Simulation summary

| formula | symmetry | functional | result |
|---|---|---|---|
| Sr5Rh2 | C2/c | r2SCAN, from the Fermi surface | average plasma frequency 2.02 eV |
| K3Lu(PO4)2 | P-3 | r2SCAN0 | ε∞ 2.47; lowest zone-center optical phonon frequency 14 cm⁻¹; highest Γ-point phonon frequency including LO–TO splitting 1218 cm⁻¹ |
| TbV2Fe10 | Immm | DFT-r2SCAN | shear elastic modulus 73 GPa; Young's modulus E 185 GPa |
| Ba3Ti2O7 | Fmm2, No. 42 | DFT-r2SCAN | r2SCAN-calculated ε_inf 4.86 |